Computed values

| formula | case | method | remark | isotropic hyperfine parameter a for In-115 [MHz] | ¹¹⁵In hyperfine coupling tensor principal component (smallest in magnitude) [MHz] | intermediate-magnitude principal value of the ¹¹⁵In hyperfine tensor [MHz] | largest-magnitude eigenvalue of the In-115 hyperfine matrix [MHz] |
|---|---|---|---|---|---|---|---|
| a-InGaO (In:Ga = 1:2) | In atom (neighbours O at 2.12, 2.13, 2.15, 2.16 and 2.22 Å; nearest metal Ga at 3.15 Å; 4.81 Å from the defect) at an O vacancy (charge +1; the missing O was bonded to 2 Ga; nearest metals Ga at 1.7 Å, Ga at 1.9 Å, Ga at 2.6 Å, In at 3.3 Å and In at 3.6 Å) | HSE06 on r2SCAN geometries | not checked against measurements; a learned potential made the glass; this method's Ga and In couplings were 30 to 70% too small in two measured radicals; the isotropic part lacks core polarization; this form is never the stable one in HSE06 | 114 | 107 | 108 | 126 |